DFT results

[SCAN] Mg2SeS (space group Pnma): density = 2.66 g/cm³
[DFT (r2SCAN)] Hf6W3Mo2Re6Zn (space group C2): density = 15.87 g/cm³, energy above competing phases = 12 meV/atom, cohesive energy = 6.99 eV/atom, states at Fermi level = 0.54 per eV per atom
[DFT (r2SCAN)] AgAuSc2O4 (space group Pmmn): density = 6.91 g/cm³, energy above competing phases = 2 meV/atom, cohesive energy = 5.69 eV/atom
[DFT (r2SCAN)] Ti2TaGe2C2 (space group P-3m1): density = 7.82 g/cm³, energy above competing phases = 33 meV/atom, cohesive energy = 6.45 eV/atom, states at Fermi level = 0.26 per eV per atom